1. gaseous PtI2, name: platinum diiodide: CCSD(T)//ωB97X-D3(BJ) (remark: not checked against measurements; includes a large, rough spin-orbit shift) VIE 9.29 eV
2. gaseous CF3CF=CH2, name: 2,3,3,3-tetrafluoropropene: B2GP-PLYP-D3(BJ)//ωB97X-D3(BJ) VIE 11.19 eV, adiabatic ionization potential 10.72 eV